Compound, Symmetry, Method, Maximum local spin moment [μB]
Ca2ScRuO6, "C2/m, #12", v2-sregTM, 1.980